ScSbO4 (space group Cmmm, #65) was studied in LAK, where its electron effective mass equals 0.37 electron masses. Sn3PtS7Te (space group R3m, #160) was studied in r²SCAN, where its calculated band gap equals 0.60 eV. AgGaGeO4 (space group I-4, #82) was studied in r²SCAN, where its volume equals 14.7 Å³ per atom. Within r²SCAN, Ba2Br5 (space group Ibam, #72) (ε_biax = -2.25% in the (001) plane, all other strains zero) is found to have a density of states within about 0.4 eV of the Fermi level of 0.225 states/eV per atom, an energy relative to the unstrained cell of 7.048 meV/atom and a mean in-plane stress, positive in tension of -1.611 GPa.